Computed values

A (100) slab of CsTlP2S6 [Imm2] (film thickness 10.6 Å) was studied in DFT (PBEsol), where its mean nearest-neighbour distance equals 2.286 Å, its film thickness measured between the outermost atomic centers equals 10.28 Å and its shortest interatomic distance equals 1.970 Å.
Within DFT (PBEsol), a (010) slab of ordered Ge0.5Si0.5O2 [P21/c] (film thickness 6.5 Å) is found to have a mean nearest-neighbour distance of 1.763 Å, a film thickness measured between the outermost atomic centers of 6.204 Å and a shortest interatomic distance of 1.709 Å.
Within DFT (PBEsol), the (001) surface of TaSTe [I-4m2] (15.7 Å film) is found to have a mean nearest-neighbour distance of 2.549 Å, a film thickness measured between the outermost atomic centers of 14.51 Å and a shortest interatomic distance of 2.352 Å.
Within DFT (PBEsol), a (010) slab of WPtNi [Imm2] (film thickness 3.8 Å) is found to have a mean nearest-neighbour distance of 2.515 Å, a film thickness measured between the outermost atomic centers of 2.702 Å and a shortest interatomic distance of 2.503 Å.
A (10-10) slab of Pb6SeTe5 [P-3m1] (film thickness 3.9 Å) was studied in DFT (r2SCAN), where its mean nearest-neighbour distance equals 2.951 Å, its film thickness measured between the outermost atomic centers equals 4.000 Å and its shortest interatomic distance equals 2.870 Å.
Within PBE+D3(BJ), a two-dimensional structure of ordered InTe0.5Se0.5 [R3m] (thickness of 2 layers) is found to have a mean nearest-neighbour distance of 2.755 Å, an out-of-plane distance between the outermost atoms of 13.96 Å and an average spacing between adjacent layers of 8.482 Å.
Within rev-vdW-DF2, a two-dimensional structure of GeSb2Se2Te2 [R3m] (thickness of 2 layers) is found to have a mean nearest-neighbour distance of 2.877 Å, an out-of-plane distance between the outermost atoms of 24.43 Å and an average spacing between adjacent layers of 13.50 Å.
The (110) surface of MnCoNi2 [Pmmm] (3.9 Å film) was studied in DFT (LDA) (remark: not the ground state), where its mean nearest-neighbour distance equals 2.358 Å, its film thickness measured between the outermost atomic centers equals 2.156 Å and its shortest interatomic distance equals 2.340 Å.
Within DFT (PBEsol), a (001) slab of IrCoGeSi [P21] (film thickness 4.7 Å) is found to have a mean nearest-neighbour distance of 2.369 Å, a film thickness measured between the outermost atomic centers of 3.101 Å and a shortest interatomic distance of 2.352 Å.
A (010) slab of BiSb (bismuth antimonide) [P21/m] (film thickness 4.5 Å) was studied in DFT (PBE), where its mean nearest-neighbour distance equals 2.974 Å, its film thickness measured between the outermost atomic centers equals 1.941 Å and its shortest interatomic distance equals 2.932 Å.
Within DFT (PBE), the (10-10) surface of CdZnS2 [P63mc] (6.9 Å film) is found to have a mean nearest-neighbour distance of 2.339 Å, a film thickness measured between the outermost atomic centers of 6.129 Å and a shortest interatomic distance of 2.281 Å.
A (0001) slab of Ag3Cd [P63/mmc] (film thickness 7.1 Å) was studied in DFT (PBEsol), where its mean nearest-neighbour distance equals 2.896 Å, its film thickness measured between the outermost atomic centers equals 5.054 Å and its shortest interatomic distance equals 2.892 Å.